DFT results

According to ωB97M-V//ωB97X-D3(BJ), gaseous SeHBr (name: bromohydridoselenium) has a Br 4p character of the excess-electron orbital in the relaxed anion of 54 %, a Se 4p character of the excess-electron orbital in the relaxed anion of 43 % and an RMS radius of the excess-electron orbital in the relaxed anion of 2.2 angstrom.
At the ωB97M-V//ωB97X-D3(BJ) level, gaseous AuBr3 (name: gold tribromide) shows a Br 4p character of the excess-electron orbital in the relaxed anion of 66 %, an Au 5d character of the excess-electron orbital in the relaxed anion of 26 %, an Au 6s character of the excess-electron orbital in the relaxed anion of 5 % and an RMS radius of the excess-electron orbital in the relaxed anion of 2.3 angstrom.
According to ωB97M-V//ωB97X-D3(BJ), gaseous TeO2Br2 (name: dibromodioxotellurium) has a Br 4p character of the excess-electron orbital in the relaxed anion of 46 %, an O 2p character of the excess-electron orbital in the relaxed anion of 24 %, a Te 5s character of the excess-electron orbital in the relaxed anion of 17 %, a Te 5p character of the excess-electron orbital in the relaxed anion of 10 % and an RMS radius of the excess-electron orbital in the relaxed anion of 2.4 angstrom.
According to ωB97M-V//ωB97X-D3(BJ), gaseous GeFBr2 (name: dibromofluorogermyl radical) has a Br 4p character of the excess-electron orbital in the relaxed anion of 48 %, a Ge 4s character of the excess-electron orbital in the relaxed anion of 24 %, a Ge 4p character of the excess-electron orbital in the relaxed anion of 20 %, a F 2p character of the excess-electron orbital in the relaxed anion of 6 % and an RMS radius of the excess-electron orbital in the relaxed anion of 2.2 angstrom.
At the ωB97M-V//ωB97X-D3(BJ) level, gaseous GeBr3 (name: tribromogermyl radical) shows a Br 4p character of the excess-electron orbital in the relaxed anion of 56 %, a Ge 4s character of the excess-electron orbital in the relaxed anion of 23 %, a Ge 4p character of the excess-electron orbital in the relaxed anion of 20 % and an RMS radius of the excess-electron orbital in the relaxed anion of 2.3 angstrom.